DFT results

Task: estimate the r²SCAN result for the (30-31) surface plane of hexagonal Mn3Ge.
Answer: surface energy 1.31 J/m2

Task: estimate the r2SCAN+U result for the (011) surface plane of FeMoF6 [Imma].
Answer: surface energy 0.58 J/m2